Computed values

Crystal & Symmetry & Method & Remark & Result \\
\hline
In$_{3}$AgP$_{2}$Se$_{2}$ & P-4m2 & hybrid DFT (HSE06) & - & theoretical E$_{g}$ 0.93 eV \\
SnAuSb & P4$_{2}$22 & DFT (r2SCAN) & doubtful & energy relative to the ordered F-43m structure 21.13 meV per atom \\
manganese fluorotitanate & R-3 & MACE-MPA-0 (machine-learned potential) & - & modulus of rigidity (Hill average) 17.74 GPa; Hill-averaged Young's modulus 44.89 GPa; elastic constant C$_{11}$ 55.03 GPa; elastic constant C$_{12}$ 9.37 GPa; elastic constant C$_{13}$ 25.75 GPa; elastic constant C$_{33}$ 60.77 GPa \\
ZnB₂GeO₆ & #148 & DFT (r2SCAN) & - & ΔE$_{f}$ -2.20 eV/atom \\